Simulation summary

formula & case & functional & remark & Ta-F distance at the transition state (a bond that the reaction forms) [Å] & N-H distance at the transition state (a bond that the reaction forms) [Å] & O-H distance at the transition state (a bond that the reaction forms) [Å] & F-H distance at the transition state (a bond that the reaction breaks) [Å] & N-H distance at the transition state (a bond that the reaction breaks) [Å] & O-Ta distance at the transition state (a bond that the reaction breaks) [Å] \\
\hline
OH-functionalized amorphous Ta2O5 at 4.7 OH/nm² & etch step *Ta + *OH + HF(g) + NH3(g) → *Ta-F + H2O(g) + NH3(g) (HF turning OH into H2O, with NH3 as the proton's relay), at a site with one Ta that starts bonded to O at 1.88, O at 1.89, O at 1.90, O at 1.91 and O at 2.05 Å, 1.27 nm² cell & r²SCAN+rVV10 & one patch of a glass that a learned potential made; the saddle covers only a later part of the step; the surface is metastable, as it has a lower form & 1.92 & 1.02 & 1.28 & 2.29 & 1.23 & 2.11 \\